First-principles data

Formula & Symmetry & Method & Result \\
\hline
Na₂SmBiSe₄ & P2/m, no. 10 & r2SCAN+rVV10 & effective mass of holes at 11° to the a-axis 0.24 m_0; effective mass of holes at 11° to the ab-plane normal 1.0 m_0; hole effective mass along the b axis 1.2 m_0 \\
PdCrF₆ & R3̄, no. 148 & r2SCAN+U & mh* (ab plane) 3.6 m_0; m*h,∥c 3.9 m_0 \\
Ni₂P₂O₇ & C2/m, no. 12 & r2SCAN+U & effective mass of holes at 13° to the ab-plane normal 3.5 m_0; hole effective mass along the b axis 5.3 m_0; effective mass of holes at 13° to the a-axis 8.2 m_0 \\
CuNiF₅ & P1̄, no. 2 & r2SCAN+U & hole mass mh at 5 degrees from [011̄] 0.22 m_0; effective mass of holes at 16° to the a-axis 0.72 m_0; hole mass mh at 6 degrees from [111] 4.4 m_0 \\